| Compound | Space group | Case | Functional | Result |
|---|---|---|---|---|
| Ta4Ge3C | P-43m, no. 215 | - | PET-MAD-S 1.6 (machine-learned potential) | elastic constant C11 116.2 GPa; elastic constant C12 112.5 GPa; elastic constant C44 -5.70 GPa |
| CuCd2ZnO4 | P3m1, no. 156 | - | PET-OMat-S (machine-learned potential) | lowest optical phonon at the zone centre (negative if imaginary) 33.86 cm⁻¹ |
| FeCo2NiB4 | Pm, no. 6 | -4.5% biaxial strain parallel to (100) | GGA-PBE | volume 7.5 Å³ per atom |
| NaGdGa6 | P4/mmm, no. 123 | -3% biaxial strain parallel to (110) | GGA-PBE | strain normal to the (110) plane 2.499 % |